DFT results

- Sc5Ga3 intermetallic (space group P6_3/mcm): GGA-PBEsol magnetic moment 0.00 μB/atom